formula; space group; case; lab value; theory; remark; result
Y3Co; Pnma; (001) surface, 12.3 Å film; -; DFT-HSE06; doubtful: it includes the strain energy of another functional's geometry; E_surf 1.16 J/m2
CaGe2O5; P-1; substitutional Sr on the Ca site, 1/4 substitution; -; DFT-HSE06; doubtful: the cell isn't fully relaxed; "computed maximum bandgap in the neighbourhood of the Fermi energy 4.531 eV; computed electronic gap between occupied and empty levels 4.531 eV"
wurtzite ZnO; P63mc; Sb substituting for Zn, 1 in 18; undoped ZnO (P63mc): band gap 3.2 eV (bulk); DFT-r2SCAN; -; "computed maximum bandgap in the neighbourhood of the Fermi energy 1.492 eV; computed electronic gap between occupied and empty levels 0.000 eV"
RhInBi; F-43m; (110) slab, 6.8-Å-thick slab; -; DFT-PBEsol; -; electronic DOS in a window of about ±0.2 eV centered on the Fermi energy 0.643 states/eV per atom